DFT results

With MS-B86bl, we obtain for Ge5Sn (P3m1) (pressurized to 6 GPa) a computed band gap of 0.0 eV.

Calculations on smithsonite (ZnCO3) (R-3c) (at 4.5 GPa) with DD-RSH-CAM yield a computed band gap of 8.5 eV.

Calculations on AgCuSnTe4Zn (I-4) (cell parameters taken from AgCuZnGeTe4) with r2SCAN (remark: doubtful: the gap is so narrow that the bands may be crossed or inverted) yield a computed band gap of 0.0 eV.

With r2SCAN+D3(BJ), we obtain for BiCO3 (R-3m) a computed band gap of 2.1 eV.

With r2SCAN, we obtain for CdO4PbZn (Imma) a computed band gap of 0.2 eV.

Calculations on HfS5TeTiZr (P1) with PBEsol+DMFT yield a computed band gap of 0.4 eV.

Calculations on Cs3Pd2RbTe4 (C2) (pressurized to 2 GPa) with r2SCAN+D3(BJ)-ATM yield a computed band gap of 0.9 eV.

Calculations on AlB4N5 (I-4) (+4.5% biaxial strain in the (001) plane) with DSH yield a computed band gap of 5.3 eV.